When tetragonal MgAu₆Sb (P4/mmm) is calculated with r2SCAN, the ⟨q_Bader⟩(Mg) is 1.66 e, the ⟨q_Bader⟩(Au) is -0.36 e and the ⟨q_Bader⟩(Sb) is 0.49 e.